DFT results

Within r2SCAN meta-GGA, lithiowodginite (Ta₃LiO₈) is found to have a lattice thermal conductivity along the most conductive direction at room temperature (BTE, r2SCAN) of 4.10 W/(m·K).